Crystal & Symmetry & Case & Theory & Remark & Highest optical phonon frequency at Γ [cm-1] \\
\hline
TiRhNiCu & Pmmm & - & MACE-MPA-0 (machine-learned potential) & without LO-TO splitting & 255 \\
WTa2Pt & P4/mmm & - & EAM (force field) & doubtful: it relaxed to a cell whose proportions differ from the given one's by over 8%; without LO-TO splitting & 172 \\
WPt3In2 & P4/mmm & - & PBEsol & without LO-TO splitting & 158 \\
AlYCl$_6$ & C2 & - & r2SCAN+D3(BJ) & without LO-TO splitting & 366 \\
Pd$_2$Ta & Cmcm & (001) in-plane biaxial strain of +0.8% & HSE06 & doubtful; without LO-TO splitting & 220 \\
SrPtGa3 & I4mm & at 5 GPa & HSE06 & without LO-TO splitting & 219 \\
InGa2BP4 & R3m & -0.5% biaxial strain in the (0001) plane & PET-OMat-S (machine-learned potential) & without LO-TO splitting & 706 \\
Sc$_4$SSe$_3$Te$_2$ & R3m & at the lattice parameters of In$_4$SSe$_3$Te$_2$ & rVV10 & without LO-TO splitting & 263 \\